Computed values

monoclinic VWSn2 (space group P2/c, no. 13) / r²SCAN / formation energy per atom -0.01 eV atom⁻¹
orthorhombic NbO(SeO3)F (space group P2_12_12_1, no. 19) / r2SCAN+rVV10 / formation energy per atom -2.10 eV atom⁻¹
monoclinic Mn4HTe2Br3 (space group P2_1, no. 4) / r2SCAN+rVV10 / formation energy per atom -0.70 eV atom⁻¹
C9S (space group C2/m) / r2SCAN+rVV10 / formation energy per atom 0.14 eV atom⁻¹
tetragonal SrFe4Si2P2 (space group P4/mmm, no. 123) / r²SCAN / formation energy per atom -0.50 eV atom⁻¹
triclinic Cu3Pd(P2O7)2 (space group P-1, no. 2) / r2SCAN+rVV10 / formation energy per atom -1.80 eV atom⁻¹
VBi3 (space group Pnma) / r2SCAN+rVV10 / formation energy per atom 0.09 eV atom⁻¹
rhombohedral La4Rh3Se (space group R-3m, no. 166) / r²SCAN / formation energy per atom -1.11 eV atom⁻¹
ZrSe2S (space group P21/m) / r2SCAN+rVV10 / formation energy per atom -1.33 eV atom⁻¹
In2CrO3 (space group Cm) / r2SCAN+U / formation energy per atom -1.65 eV atom⁻¹
Y2V2Ge2C (space group I4/mmm) / PBEsol / formation energy per atom -0.76 eV atom⁻¹
cubic Ti7Mn8Ga (space group Pm-3m, no. 221) / r²SCAN / formation energy per atom -0.15 eV atom⁻¹
monoclinic Ca2La2O5 (space group C2/m, no. 12) / r²SCAN / formation energy per atom -3.42 eV atom⁻¹
monoclinic Mo2O5 (space group P2_1/c, no. 14) / r2SCAN+rVV10 / formation energy per atom -2.10 eV atom⁻¹
rhombohedral NaMgIrH6 (space group R-3m, no. 166) / r²SCAN / formation energy per atom -0.48 eV atom⁻¹
2H-AgAlO2 / r²SCAN / formation energy per atom -2.19 eV atom⁻¹
ScAlZrSe5 (space group P3m1) / r2SCAN+rVV10 / formation energy per atom -1.50 eV atom⁻¹
orthorhombic Eu2Y2Se5 (space group Pbam, no. 55) / r²SCAN / formation energy per atom -2.25 eV atom⁻¹
tetragonal Mn2MoGe (space group I4/mmm, no. 139) / r²SCAN / formation energy per atom -0.04 eV atom⁻¹
cubic Yb3Zn3Bi4 (space group I-43d, no. 220) / r²SCAN / formation energy per atom -0.53 eV atom⁻¹
triclinic RhNbF8 (space group P-1, no. 2) / r2SCAN+rVV10 / formation energy per atom -2.74 eV atom⁻¹
Pt2TiGe (space group Pmm2) / r²SCAN / formation energy per atom -0.74 eV atom⁻¹
triclinic CoSnSi2 (space group P-1, no. 2) / r²SCAN / formation energy per atom -0.23 eV atom⁻¹
RuNb2O5 (space group P-1) / r²SCAN / formation energy per atom -2.46 eV atom⁻¹
orthorhombic SrGePN3 (space group Cmc2_1, no. 36) / r2SCAN+rVV10 / formation energy per atom -0.84 eV atom⁻¹
monoclinic MgAlPO (space group P2, no. 3) / r2SCAN+rVV10 / formation energy per atom -1.78 eV atom⁻¹
tetragonal Si2BAs (space group I-42d, no. 122) / r²SCAN / formation energy per atom -0.10 eV atom⁻¹
orthorhombic Cd2MnO4 (space group Pbam, no. 55) / r2SCAN+U / formation energy per atom -1.57 eV atom⁻¹
trigonal Cr5Te6 (space group P-31m, no. 162) / r²SCAN / formation energy per atom -0.43 eV atom⁻¹
Cu3Zn2O5 (space group P2/m) / r²SCAN / formation energy per atom -1.05 eV atom⁻¹
YCoMnF7 (space group P212121) / r2SCAN+U / formation energy per atom -3.36 eV atom⁻¹
monoclinic Nb2SeO6 (space group P2_1, no. 4) / r2SCAN+rVV10 / formation energy per atom -2.39 eV atom⁻¹